{"formula": "monoclinic Np2Tc3Si4", "sg": "#14", "xc": "r²SCAN", "C46 [GPa]": 6.9}
{"formula": "orthorhombic ScZrRh", "sg": "#63", "xc": "r²SCAN", "C11 [GPa]": 146, "C12 [GPa]": 98.8, "C13 [GPa]": 59.1, "C22 [GPa]": 187, "C23 [GPa]": 69.0, "C33 [GPa]": 179}
{"formula": "triclinic MgMo3S4", "sg": "#2", "xc": "r²SCAN", "C44 [GPa]": 34.9, "C55 [GPa]": 58.3, "C66 [GPa]": 33.4, "C14 [GPa]": -2.4, "C15 [GPa]": 15.8, "C16 [GPa]": -3.8}
{"formula": "monoclinic La2NiAgZn", "sg": "#11", "xc": "r²SCAN", "C11 [GPa]": 59.7, "C12 [GPa]": 47.2, "C13 [GPa]": 44.2, "C22 [GPa]": 80.0, "C23 [GPa]": 48.7, "C33 [GPa]": 68.5}